{"formula": "Ti2AlSn", "sg": "P4/mmm", "case": "Hf substituting for Ti, 1 in 16", "xc": "r2SCAN+D3(BJ)", "substitution energy E_sub [eV]": 0.2}
{"formula": "Mg₃V₂O₈", "sg": "Cmce", "case": "S(O) (site 1 of 3), sublattice concentration 1/16", "xc": "HSE06", "substitution energy E_sub [eV]": 4.1}
{"formula": "MgNiAu₆", "sg": "P4/mmm", "case": "Ca(Mg), sublattice concentration 1/4", "xc": "PBEsol", "substitution energy E_sub [eV]": 0.0}
{"formula": "Hg2Zn4S5Se", "sg": "P3m1", "case": "Ga substituting for Hg (site 1 of 2), 1 in 6", "xc": "PET-OMat-S+D3(BJ) (machine-learned potential)", "substitution energy E_sub [eV]": -0.9}
{"formula": "Sc₄CuC₂Sb", "sg": "P-6m2", "case": "In(Sb), sublattice concentration 1/4", "xc": "optPBE-vdW", "remark": "doubtful: it includes the strain energy of another functional's geometry", "substitution energy E_sub [eV]": 0.6}
{"formula": "Fe₅Si", "sg": "P4/mmm", "case": "Pb(Si), sublattice concentration 1/4", "xc": "r2SCAN", "remark": "doubtful: it includes the strain energy of another functional's geometry", "substitution energy E_sub [eV]": 3.5}
{"formula": "V2Mo2Ge3Si5", "sg": "Amm2", "case": "Zr substituting for V (next to 3 Ge and 7 Si), 1 in 6", "xc": "PBEsol", "substitution energy E_sub [eV]": 0.3}
{"formula": "Au₁₀Zn₂Bi", "sg": "P-1", "case": "Al(Zn) (site 1 of 2), sublattice concentration 1/4", "xc": "PET-OMAD-S (machine-learned potential)", "substitution energy E_sub [eV]": -0.5}
{"formula": "ordered NaBr₀.₂I₀.₈", "sg": "I4/mmm", "case": "Se(I) (site 2 of 2), sublattice concentration 1/12", "xc": "LDA", "remark": "doubtful: it includes the strain energy of another functional's geometry", "substitution energy E_sub [eV]": 2.9}
{"formula": "ordered Ta₀.₅Nb₀.₅Al", "sg": "P4/mmm", "case": "W(Ta), sublattice concentration 1/8", "xc": "PBEsol", "substitution energy E_sub [eV]": 0.6}
{"formula": "Sr2Ir2InSi", "sg": "P4mm", "case": "Ba substituting for Sr (9-fold site), 1 in 8", "xc": "r2SCAN+SOC", "substitution energy E_sub [eV]": 0.2}
{"formula": "CdAs₂", "sg": "I4₁22", "case": "Sr(Cd), sublattice concentration 1/16", "xc": "r2SCAN", "substitution energy E_sub [eV]": -1.7}
{"formula": "CuC₂N₃", "sg": "Cmcm", "case": "Al(C), sublattice concentration 1/12", "xc": "MS0", "remark": "doubtful: it includes the strain energy of another functional's geometry", "substitution energy E_sub [eV]": -0.7}
{"formula": "YPdZn", "sg": "P31m", "case": "Hf(Y), sublattice concentration 1/9", "xc": "optPBE-vdW", "substitution energy E_sub [eV]": 0.9}
{"formula": "YCo₉Si₂", "sg": "I4₁/amd", "case": "Ni(Co) (12-fold site), sublattice concentration 1/18", "xc": "PBEsol", "substitution energy E_sub [eV]": -0.3}
{"formula": "Hf₃Rh₂CuGaAl₂", "sg": "Cm", "case": "Zn(Al), sublattice concentration 1/6", "xc": "r2SCAN", "substitution energy E_sub [eV]": 0.5}